Q: What does PBEsol give for AgIn2NaS2Te2 in C2?
A: The me* is 0.12 m₀.

Q: What does PBEsol give for AgInSnTe4 in I-4?
A: The me* is 0.05 m₀.

Task: estimate the HSE06 result for CdS6Se2Zn7 in P3m1.
Answer: me* 0.19 m₀

Task: estimate the PBEsol+D3(BJ) result for BaSeBr in Immm.
Answer: me* 0.54 m₀

Q: What does PBEsol give for Cs2GeH6Si in Pm?
A: The me* is 0.81 m₀.

Task: estimate the r2SCAN+SOC result for AlSiTe3 in C2/m.
Answer: me* 0.45 m₀

Task: estimate the LDA (VWN) result for LiSScTe in P3m1.
Answer: me* 1.29 m₀

Q: What does r2SCAN+D3(BJ)-ATM give for PoTeCl2 in C2/m (remark: doubtful)?
A: The me* is 0.22 m₀.

Task: estimate the PBEsol result for FNa3O4Se in P-43m.
Answer: me* 0.57 m₀

Q: What does PBEsol+D3(BJ) give for Na5H4F in R-3m?
A: The me* is 0.50 m₀.

Task: estimate the r²SCAN result for H2I4KTl in I422 (remark: doubtful).
Answer: me* 0.40 m₀

Task: estimate the MS-PBEl result for LiO4SbZn in I-4.
Answer: me* 0.44 m₀

Q: What does MS-PBEl give for CaHg2ZnS4 in P3m1?
A: The me* is 0.12 m₀.

Q: What does r2SCAN-L give for LuN4Sc3 in P-43m (remark: doubtful)?
A: The me* is 0.84 m₀.

Q: What does PBEsol+D3 give for BaAgAuSiSe4 in C2?
A: The me* is 0.24 m₀.

Q: What does r2SCAN+D3(BJ) give for Mg2Al2O5 in Ima2?
A: The me* is 0.39 m₀.